amorphous SiO2 of low density, one CO2 molecule, at one cell's bottleneck, in a ring of 9 Si and 9 O atoms, centred 2.34 Å from the nearest atom of the undisturbed glass, closest contact C to O 2.56 Å
functional: rev-vdW-DF2 on r2SCAN+rVV10 geometries
remark: not checked against measurements; the glass is a bond-switching model
barrier to permeation (highest point of the easiest path through the glass, relative to the free gas): 0.55 eV
barrier to diffusion (highest point of the easiest path through the glass, relative to the lowest site): 0.91 eV